DFT results

Compound; Theory; Remark; Result
the Σ41 (540)[001] symmetric tilt grain boundary in CsCl-type RuAl; DFT-r2SCAN; "a lower structure may exist; may depend on the cell's size"; "smallest distance between two Al atoms 2.71 Å; min. Al-Ru interatomic distance, d_min 2.42 Å; smallest distance between two Ru atoms 2.35 Å"
Σ5 coincidence-site-lattice boundary in fcc aluminum with boundary plane (210) and symmetric tilt about [001]; DFT-r2SCAN; -; smallest distance between two Al atoms 2.54 Å
Σ3 asymmetric tilt grain boundary joining (55-1) and (117) planes about a [1-10] tilt axis in CsCl-type IrAl; DFT-r2SCAN; a lower structure may exist; "smallest Al-Al interatomic spacing 2.67 Å; minimum interatomic distance between Al and Ir 2.47 Å; smallest Ir-Ir interatomic spacing 2.70 Å"
Σ5 (210)[001] symmetric tilt grain boundary in CsCl-type RhAl; DFT-r2SCAN; -; "smallest distance between two Al atoms 2.72 Å; min. Al-Rh interatomic distance, d_min 2.38 Å; smallest distance between two Rh atoms 2.64 Å"
Σ9 (111)/(-1-15)[1-10] asymmetric tilt grain boundary in L12 Al3Sc; DFT-r2SCAN; -; "smallest distance between two Al atoms 2.68 Å; min. Al-Sc interatomic distance, d_min 2.77 Å; smallest distance between two Sc atoms 3.06 Å"
(102)[010] symmetric tilt grain boundary in θ-CuAl2; DFT-r2SCAN; may include another fault beside the boundary; "smallest distance between two Al atoms 2.63 Å; min. Al-Cu interatomic distance, d_min 2.42 Å; smallest distance between two Cu atoms 2.40 Å"
corundum (alumina); rev-vdW-DF2; -; "d_min(Al-Al) 2.672 Å; closest Al-O contact 1.866 Å; d_min(O-O) 2.541 Å"
Σ29 (423)[11-2] symmetric tilt grain boundary in CsCl-type NiAl; DFT-r2SCAN; -; "smallest distance between two Al atoms 2.61 Å; min. Al-Ni interatomic distance, d_min 2.26 Å; smallest distance between two Ni atoms 2.39 Å"